Within DFT-PBEsol, Sr2VSe4 (I4/mmm) is found to have an enthalpy of formation of -1.31 eV per atom.